Simulation summary

Q: What does r²SCAN give for Cl solutes at the asymmetric Σ75 52.2° (3 -4 0)/(2 -11 10) interface in fcc Cu (lowest arrangement found, 2.09 solute atoms per nm²) (remark: not checked against measurements; the solute changed the boundary's structure)?
A: The segregation energy from its most stable site in bulk Cu, mean per solute atom (negative if bound) is -1.69 eV.